Calculated properties

Within r²SCAN, SnGeTe2 [#12] (biaxially strained by -0.75% in the (100) plane) is found to have a maximum first-shell Sn–neighbour separation r_max of 3.220 Å and a strain perpendicular to the (100) plane of 0.593 %.